crystal, system, method, remark, result
elementary step CH3CHCHC* + * → CH3CCHC* + H* on Ru(10-11), -, r2SCAN+rVV10//rev-vdW-DF2, the same calculation in rev-vdW-DF2 missed its lab check, reaction barrier measured from the adsorbed reactant 0.28 eV
the reaction CH2CCCHCHC* → CHCCCHCHC* + H* on Rh(211), -, rev-vdW-DF2, this method missed its lab check, reaction barrier measured from the adsorbed reactant 0.67 eV
reaction MoCp(CO)2(NO)* → Mo(cyclo[CCHCHCHCH])(CO)2(NO)* + H* on Mo(110) precovered with 1.1 (Cp) per nm², 1.75 nm² surface supercell, r2SCAN+rVV10//rev-vdW-DF2, "the same calculation in rev-vdW-DF2 missed its lab check on clean surfaces' barriers; it may split as it lands; the barrier may be too high, as the path starts above the reactants' lowest state", reaction barrier measured from the adsorbed reactant 2.25 eV
reaction Ir(cod)* → Ir(cyclo[CCH2CH2CHCHCH2CH2CH])* + H* on Ir(211), "cod: 1,5-cyclooctadiene", optB88-vdW//rev-vdW-DF2, the same calculation in rev-vdW-DF2 missed its lab check, reaction barrier measured from the adsorbed reactant 0.28 eV
elementary step SiI2CH3* + * → CH3* + SiI2* on Si-terminated TaSi2(10-12), -, optB88-vdW//rev-vdW-DF2, the same calculation in rev-vdW-DF2 missed its lab check, reaction barrier measured from the adsorbed reactant 1.08 eV
reaction Mo(N(CH3)2)* → Mo(CH3NCH2)* + H* on Si-terminated Mo3Si(110), -, rev-vdW-DF2, "this method missed its lab check; the barrier may be too low, as DFT didn't follow the whole path", reaction barrier measured from the adsorbed reactant 0.87 eV
"loss of one H atom from adsorbed CH3C(CH)CH2 to the Al/Ir-terminated IrAl(110) surface, leaving CH3C(CH)CH* and H*", -, rev-vdW-DF2, this method missed its lab check, reaction barrier measured from the adsorbed reactant 0.43 eV
the reaction Mo(NH)(OH)Cl2* → Mo(OH)Cl2* + NH* on Mo/N-terminated β-Mo2N(001), -, r2SCAN+rVV10//rev-vdW-DF2, the same calculation in rev-vdW-DF2 missed its lab check; the program warned about an electronic state, reaction barrier measured from the adsorbed reactant 1.44 eV
removal of the CH3C(O)CHC(CH2)O ligand from adsorbed Co(CH3C(O)CHC(CH2)O) on Co(0001) to form Co* + CH3C(O)CHC(CH2)O*, -, RPBE//rev-vdW-DF2, -, reaction barrier measured from the adsorbed reactant 0.68 eV
the reaction Ta(NH3)Cl3* → TaCl3* + NH3* on N-terminated ε-TaN(10-11), -, r2SCAN+rVV10//rev-vdW-DF2, the same calculation in rev-vdW-DF2 missed its lab check, reaction barrier measured from the adsorbed reactant 0.97 eV
reaction Ru(C6H6)* → Ru(cyclo[CCHCHCHCHCH])* + H* on Ru/Si-terminated CsCl-type RuSi(110), -, rev-vdW-DF2, this method missed its lab check, reaction barrier measured from the adsorbed reactant 1.70 eV
Br transfer to the surface (MoO2Br2* → MoO2Br* + Br*) on the Si-terminated (112) slab of tetragonal MoSi2 with a preadsorbed O layer of 12.1 atoms nm⁻², 1.24 nm² surface supercell, optB88-vdW//rev-vdW-DF2, "the same calculation in rev-vdW-DF2 missed its lab check on clean surfaces' barriers; the surface itself rearranges; the layer rearranges into a higher form than its reference, and a lower one may exist; it may split as it lands; the layer has a lower arrangement that the search missed; may include a further rebuilding of the surface", reaction barrier measured from the adsorbed reactant 2.16 eV
reaction Al(EtCp)(CH3)* → Al(CH3)* + (EtCp)* on Al/Co-terminated CoAl(110), -, rev-vdW-DF2, this method missed its lab check, reaction barrier measured from the adsorbed reactant 0.49 eV
the reaction Ti(CH3CH(CH3)O)4(NH3)* → Ti(CH3CH(CH3)O)4(NH2)* + H* on N/Ti-terminated TiN(100), -, RPBE//rev-vdW-DF2, "the barrier may be too low, as DFT didn't follow the whole path", reaction barrier measured from the adsorbed reactant 2.46 eV
*AlFI2 → *AlFI + *I on Al3Ti(110) (Al-terminated), -, RPBE//rev-vdW-DF2, -, reaction barrier measured from the adsorbed reactant 0.16 eV; energy of the activated complex relative to the reactant in the gas phase -1.33 eV
surface reaction W(CH3)3(CH)_ads → W(CH3)2(CH)_ads + CH3_ads over W(110), -, r2SCAN+rVV10//rev-vdW-DF2, the same calculation in rev-vdW-DF2 missed its lab check, reaction barrier measured from the adsorbed reactant 0.21 eV
dissociation of adsorbed cyclo[C(O)CHCHCHCHCHCHCH] into cyclo[C(O)CCHCHCHCHCHCH]* and H* on Cu(111), -, r2SCAN+rVV10//rev-vdW-DF2, the same calculation in rev-vdW-DF2 missed its lab check, reaction barrier measured from the adsorbed reactant 1.47 eV
formation of CHC* and H* from C2H2* on the Al/Ni-terminated NiAl(110) slab with I preadsorbed at an areal density of 3.2 nm⁻², 0.94 nm² surface supercell, r2SCAN+rVV10//rev-vdW-DF2, "the same calculation in rev-vdW-DF2 missed its lab check on clean surfaces' barriers; the barrier may be too high, as the path starts above the reactants' lowest state", "reaction barrier measured from the adsorbed reactant 1.59 eV; Ea of the reverse step, with the products adsorbed apart as the reference 1.13 eV; coverage-induced shift of the transition-state energy from its clean-surface value, both relative to the gas phase -0.02 eV"